* SnF4(001), reaction Sn* + 4 F* + 3 Si(CH3)3(OCH3)(g) → Sn vacancy + SnF(OCH3)3(g) + 3 SiF(CH3)3(g) at a top Sn atom (originally bonded to 6 F), 1.65 nm² cell: RPBE//r2SCAN+rVV10 (remark: r2SCAN+rVV10 missed its lab check on which materials etch) overall reaction energy per atom removed 0.60 eV
* fluorinated anatase TiO2(101), with 10.3 F per nm², reaction Ti* + 4 F* + 2 HI(g) → Ti vacancy + TiF2I2(g) + 2 HF(g) at a top Ti atom (originally bonded to 4 O and 2 F), 1.16 nm² cell: r2SCAN+rVV10 (remark: this method missed its lab check on which materials etch) overall reaction energy per atom removed 4.22 eV
* bare (-111) surface of monoclinic ZrO$_2$, reaction Zr* + 4 iPrOH(g) → Zr vacancy holding 4 H + Zr(OiPr)4(g) at a top Zr atom (originally bonded to 6 O), surface unit cell of 1.33 nm²: r2SCAN+rVV10 (remark: this method missed its lab check on which materials etch; the last uptake includes an O atom's return to its site) overall reaction energy per atom removed -0.64 eV
* α-AlF$_3$(01-12) decorated with a single added AlF$_3$ unit, reaction Al* + 3 F* + Hdmae(g) → AlF2(dmae)(g) + HF(g) (dmae = 2-dimethylaminoethoxide) at the added Al atom (originally bonded to 5 F), surface unit cell of 1.92 nm²: rev-vdW-DF2//r2SCAN+rVV10 (remark: r2SCAN+rVV10 missed its lab check on which materials etch) overall reaction energy per atom removed 2.07 eV
* fluorinated α-Al2O3(0001), with 10.2 F per nm², reaction Al* + 3 F* + 2 THF(g) → Al vacancy + AlF3(THF)2(g) at a top Al atom (originally bonded to 3 F and 3 O), in a rebuilt form of the surface, 1.37 nm² cell: rev-vdW-DF2//r2SCAN+rVV10 (remark: not checked against measurements; the surface has many rebuilt forms, and lower ones may exist) overall reaction energy per atom removed 1.82 eV
* (111) CaF$_2$, reaction Ca* + 2 F* + H(Me2amd)(g) → Ca vacancy + CaF(Me2amd)(g) + HF(g) (Me2amd = N,N'-dimethylacetamidinate) at a top Ca atom (originally bonded to 7 F), surface unit cell of 1.52 nm²: RPBE//r2SCAN+rVV10 (remark: r2SCAN+rVV10 missed its lab check on which materials etch) overall reaction energy per atom removed 5.13 eV
* SrF2(111), reaction Sr* + 2 F* + 2 PMe3(g) → Sr vacancy + SrF2(PMe3)2(g) at a top Sr atom (originally bonded to 7 F), 1.29 nm² cell: r2SCAN+rVV10 (remark: not checked against measurements) overall reaction energy per atom removed 5.27 eV
* bulk solid phase of CuCl in F-43m, etch reaction CuCl(s) + CH3SH(g) → Cu(SCH3)(g) + HCl(g): ωB97M-V//r2SCAN+rVV10 (remark: only r2SCAN+rVV10 has a lab check's verdict) overall reaction energy per atom removed 2.82 eV
* fluorinated rutile SnO$_2$(110) (9.3 F/nm²), reaction Sn* + 4 F* + 3 Zn(C2H5)2(g) → Sn vacancy + SnF(C2H5)3(g) + 3 ZnF(C2H5)(g) at a top Sn atom (originally bonded to 5 O and 1 F), surface unit cell of 1.29 nm²: r2SCAN+rVV10 (remark: this method missed its lab check on which materials etch; sensitive to the slab's thickness) overall reaction energy per atom removed 4.23 eV
* LaCl3(10-10), reaction La* + 3 Cl* + en(g) → La vacancy + LaCl3(en)(g) (en = ethylenediamine) at a top La atom (originally bonded to 8 Cl), 1.96 nm² cell: rev-vdW-DF2//r2SCAN+rVV10 (remark: not checked against measurements) overall reaction energy per atom removed 2.51 eV
* bulk nickel in Fm-3m, etch reaction Ni(s) + 2 HCl(g) + 2 NH3(g) → NiCl2(NH3)2(g) + H2(g): r2SCAN+rVV10 (remark: another spin state is close in energy) overall reaction energy per atom removed -1.39 eV
* bulk PbF2 in Fm-3m, etch reaction PbF2(s) + 2 HBr(g) → PbBr2(g) + 2 HF(g): r2SCAN+rVV10 overall reaction energy per atom removed 1.35 eV